Simulation summary

| Formula | Symmetry | Case | Functional | Remark | Smallest-magnitude principal value of the ⁹³Nb hyperfine tensor [MHz] | Intermediate-magnitude ⁹³Nb A-tensor eigenvalue [MHz] | Largest-magnitude ⁹³Nb A-tensor eigenvalue [MHz] | Core spin-polarization correction to the Fermi-contact hyperfine parameter a_iso of ⁹³Nb [MHz] |
|---|---|---|---|---|---|---|---|---|
| monoclinic hafnium oxide | P21/c | Nb_Hf–Al_Hf, charge -1, spin 1/2, about C1 symmetry, nucleus: Nb with 7 O at 2.02 to 2.25 Å, part of the defect and with the most spin | hybrid DFT (HSE06) | transition-metal guests' couplings missed their lab check; much of the isotropic part may be the PAW potential's error; the PAW potential put a test molecule's isotropic part far off; the orbital term is left out, and may be large | -43.6 | -310 | -409 | -48.5 |